Computed values

Crystal	System	Method	Remark	lg(k/s⁻¹), adsorbed state → TS, at 400 °C	lg(k/s⁻¹), adsorbed state → TS, at 550 °C	lg(k/s⁻¹), adsorbed state → TS, at 700 °C
H-covered GaP(001), 2×2 reconstructed	reaction Ga(C2H5)3(g) + H* → Ga(C2H5)2* + C2H6(g) (exchange with a surface group; the molecule's C atom bonds to the surface group's H atom, and the rest of the molecule stays on the surface) at a surface P atom, a single H on every dimer, surface cell of 1.18 nm²	transition-state theory on rev-vdW-DF2//r²SCAN+rVV10	not checked against measurements	7.0	8.0	8.8